Computed values

formula & system & theory & remark & ¹⁷O a_iso [MHz] & ¹⁷O HFC tensor principal value of least magnitude [MHz] & intermediate-magnitude principal value of the ¹⁷O hyperfine tensor [MHz] & principal ¹⁷O HFCC (largest in magnitude) [MHz] \\
\hline
amorphous ternary oxide containing gallium and zinc in a mole ratio of 1 to 2 & O atom (neighbours Ga at 1.93 Å (which has 4 O), Zn at 1.98 Å (4 O), Zn at 2.12 Å (5 O), Ga at 2.18 Å (5 O); H at 2.29 Å; 2.29 Å from the defect) at interstitial H (charge 0; as H on metal; nearest metals Zn at 1.7 Å, Ga at 1.9 Å, Ga at 2.7 Å, Zn at 2.9 Å and Ga at 2.9 Å) & HSE06 on r2SCAN geometries & a learned potential made the glass; the structure isn't a minimum in HSE06; this form is never the stable one in HSE06 & -42.0 & -6.0 & -6.0 & -115 \\